SrCu5In2 (Immm)
functional: r2SCAN
electrons per atom (filled shells, Cu 3d): 9.8
band centre from the Fermi level (filled shells, Cu 3d): -2.98 eV
electrons per atom (filled shells, In 5s): 1.5
band centre from the Fermi level (filled shells, In 5s): -5.42 eV
electrons per atom (filled shells, In 5p): 2.5
band centre from the Fermi level (filled shells, In 5p): -2.57 eV

PbFeMo2O8 (C2/m)
functional: r²SCAN+U
electrons per atom (filled shells, Mo 4d): 3.4
band centre from the valence band top (filled shells, Mo 4d): -5.71 eV
electrons per atom (filled shells, O 2p): 4.8
band centre from the valence band top (filled shells, O 2p): -4.17 eV

MnCo5Al4 (P4/mmm)
functional: r2SCAN
electrons per atom (filled shells, Mn 3d): 5.7
band centre from the Fermi level (filled shells, Mn 3d): -2.11 eV
electrons per atom (filled shells, Co 3d): 8.0
band centre from the Fermi level (filled shells, Co 3d): -1.87 eV
electrons per atom (filled shells, Al 3p): 2.4
band centre from the Fermi level (filled shells, Al 3p): -4.25 eV

LuNbO4 (C2/m)
functional: r2SCAN
electrons per atom (filled shells, Lu 5d): 1.1
band centre from the valence band top (filled shells, Lu 5d): -2.59 eV
electrons per atom (filled shells, Lu 4f): 14
band centre from the valence band top (filled shells, Lu 4f): -1.29 eV
electrons per atom (filled shells, Nb 4d): 2.5
band centre from the valence band top (filled shells, Nb 4d): -3.30 eV

RbHgCdBr5 (C2/c)
functional: r²SCAN+rVV10
electrons per atom (filled shells, Rb 4p): 6.0
band centre from the valence band top (filled shells, Rb 4p): -9.09 eV
electrons per atom (filled shells, Hg 5d): 10
band centre from the valence band top (filled shells, Hg 5d): -5.48 eV
electrons per atom (filled shells, Cd 4d): 10
band centre from the valence band top (filled shells, Cd 4d): -7.09 eV

DyCoO3 (Pnma)
functional: r²SCAN+U
electrons per atom (filled shells, Dy 5d): 1.2
band centre from the valence band top (filled shells, Dy 5d): -3.15 eV
electrons per atom (filled shells, Co 3d): 7.1
band centre from the valence band top (filled shells, Co 3d): -2.19 eV
electrons per atom (filled shells, O 2p): 4.9
band centre from the valence band top (filled shells, O 2p): -2.62 eV

Ag2CuCoO4 (P2/m)
functional: r²SCAN+U
electrons per atom (filled shells, O 2p): 5.0
band centre from the valence band top (filled shells, O 2p): -3.94 eV

Nb4AuC2S (P-6m2)
functional: r2SCAN
electrons per atom (filled shells, S 3p): 4.5
band centre from the Fermi level (filled shells, S 3p): -5.92 eV

LaFeSn3 (I4mm)
functional: r2SCAN
electrons per atom (filled shells, La 5d): 2.2
band centre from the Fermi level (filled shells, La 5d): -2.42 eV
electrons per atom (filled shells, La 4f): 0.2
band centre from the Fermi level (filled shells, La 4f): -1.21 eV
electrons per atom (filled shells, Fe 3d): 6.9
band centre from the Fermi level (filled shells, Fe 3d): -2.17 eV

Nb6CoSn2 (P-62m)
functional: r2SCAN
electrons per atom (filled shells, Sn 5p): 2.8
band centre from the Fermi level (filled shells, Sn 5p): -3.26 eV

Sb3SeCl7 (Cm)
functional: r²SCAN+rVV10
electrons per atom (filled shells, Sb 5s): 1.9
band centre from the valence band top (filled shells, Sb 5s): -7.45 eV
electrons per atom (filled shells, Sb 5p): 2.1
electrons per atom (filled shells, Se 4p): 4.4
band centre from the valence band top (filled shells, Se 4p): -1.92 eV
electrons per atom (filled shells, Cl 3p): 5.4

BaIrAl9 (P63/mmc)
functional: r2SCAN
electrons per atom (filled shells, Ba 5p): 5.9
band centre from the Fermi level (filled shells, Ba 5p): -13.82 eV
electrons per atom (filled shells, Ir 5d): 8.2
band centre from the Fermi level (filled shells, Ir 5d): -3.95 eV
electrons per atom (filled shells, Al 3p): 2.2
band centre from the Fermi level (filled shells, Al 3p): -3.73 eV

Sc5FeCu4 (P4/mmm)
functional: r2SCAN
electrons per atom (filled shells, Sc 3d): 2.0
band centre from the Fermi level (filled shells, Sc 3d): -1.80 eV
electrons per atom (filled shells, Fe 3d): 6.8
band centre from the Fermi level (filled shells, Fe 3d): -2.08 eV
electrons per atom (filled shells, Cu 3d): 9.7
band centre from the Fermi level (filled shells, Cu 3d): -3.35 eV

Pr3Au6Sn5 (Pmmn)
functional: r2SCAN
electrons per atom (filled shells, Pr 5d): 2.3
band centre from the Fermi level (filled shells, Pr 5d): -2.49 eV
electrons per atom (filled shells, Au 5d): 9.6
band centre from the Fermi level (filled shells, Au 5d): -5.00 eV
electrons per atom (filled shells, Sn 5s): 1.5
band centre from the Fermi level (filled shells, Sn 5s): -7.68 eV

BaZnSbF7 (P21/c)
functional: r2SCAN
electrons per atom (filled shells, Ba 5p): 6.0
band centre from the valence band top (filled shells, Ba 5p): -10.55 eV
electrons per atom (filled shells, Zn 3d): 10
band centre from the valence band top (filled shells, Zn 3d): -4.01 eV
electrons per atom (filled shells, Sb 5s): 1.7
band centre from the valence band top (filled shells, Sb 5s): -5.23 eV

LaSnTe3 (C2/m)
functional: r²SCAN+rVV10
electrons per atom (filled shells, La 5d): 1.9
electrons per atom (filled shells, La 4f): 0.2
band centre from the valence band top (filled shells, La 4f): -1.48 eV
electrons per atom (filled shells, Sn 5s): 1.8
band centre from the valence band top (filled shells, Sn 5s): -6.26 eV
electrons per atom (filled shells, Sn 5p): 2.0

Ag8Au2Sn (C2/m)
functional: r2SCAN
electrons per atom (filled shells, Ag 4d): 9.9
band centre from the Fermi level (filled shells, Ag 4d): -4.86 eV
electrons per atom (filled shells, Au 5d): 9.8
band centre from the Fermi level (filled shells, Au 5d): -4.27 eV
electrons per atom (filled shells, Sn 5s): 1.7
band centre from the Fermi level (filled shells, Sn 5s): -7.50 eV

VNi4P2 (P42/mnm)
functional: r2SCAN
electrons per atom (filled shells, V 3d): 3.9
band centre from the Fermi level (filled shells, V 3d): -1.73 eV
electrons per atom (filled shells, Ni 3d): 8.8
band centre from the Fermi level (filled shells, Ni 3d): -2.47 eV
electrons per atom (filled shells, P 3p): 3.8
band centre from the Fermi level (filled shells, P 3p): -5.70 eV

Co5IrTe12 (C2/m)
functional: r²SCAN+rVV10
electrons per atom (filled shells, Co 3d): 8.0
band centre from the Fermi level (filled shells, Co 3d): -1.59 eV
electrons per atom (filled shells, Ir 5d): 8.1
band centre from the Fermi level (filled shells, Ir 5d): -2.89 eV
electrons per atom (filled shells, Te 5s): 1.9
band centre from the Fermi level (filled shells, Te 5s): -11.48 eV

ScCoSn (Cmcm)
functional: r2SCAN
electrons per atom (filled shells, Sn 5p): 3.2
band centre from the Fermi level (filled shells, Sn 5p): -3.10 eV

VCrNiIr (Pmmm)
functional: r2SCAN
electrons per atom (filled shells, Ir 5d): 8.0
band centre from the Fermi level (filled shells, Ir 5d): -3.59 eV

ordered Mg1.5Zn3.5Cu (R-3m)
functional: r2SCAN
electrons per atom (filled shells, Cu 3d): 9.8
band centre from the Fermi level (filled shells, Cu 3d): -3.39 eV
electrons per atom (filled shells, Zn 3d): 10
band centre from the Fermi level (filled shells, Zn 3d): -7.93 eV

CaCuZnGe2 (I-4m2)
functional: r2SCAN
electrons per atom (filled shells, Ge 4p): 3.7
band centre from the Fermi level (filled shells, Ge 4p): -3.24 eV

Ti2VAuN (P4/mmm)
functional: r2SCAN
electrons per atom (filled shells, N 2p): 4.2
band centre from the Fermi level (filled shells, N 2p): -5.61 eV